First-principles data

HSE06 on r²SCAN geometries run on underdense amorphous InGaZnO4 of density 4.75 g/cm³, O atom (bonded to 3 In; 3.19 Å from the defect) at interstitial H (charge -1; as a hydroxyl; nearest metals In at 2.7 Å, In at 2.8 Å, In at 2.8 Å, Ga at 2.8 Å and Ga at 2.9 Å) (remark: such values missed their lab check; a learned potential made the glass; it may ionize in a larger cell; metals trap two of the electrons, and in HSE06 such forms are almost never as stable as charge +1; includes a lasting rearrangement of the glass) finished: quadrupole coupling C_Q of ¹⁷O = 5.76 MHz